DFT results

formula	space group	theory	remark	top optical phonon [cm⁻¹]
Al2NiPd3Zr2	P3m1, No. 156	DFT-PBEsol	without LO-TO splitting	332
Ni2AuZn	Pmmn	DFT-PBEsol	without LO-TO splitting	243
FeCr4	C2/m, No. 12	MACE-MPA-0 (machine-learned potential)	without LO-TO splitting	277
IrCuS2	C2/m, No. 12	DFT-PBEsol	without LO-TO splitting	425
YMg5Ba4	P4/mmm, No. 123	PET-OMat-S (machine-learned potential)	without LO-TO splitting	172
strontium hexafluorogermanate (SrGeF6)	R-3m, No. 166	optB88-vdW	without LO-TO splitting	585
V2CSn MAX phase	P63/mmc	DFT-PBEsol	without LO-TO splitting	696
InNi3Mg2	P6_3/mmc, No. 194	DFT-PBEsol	without LO-TO splitting	307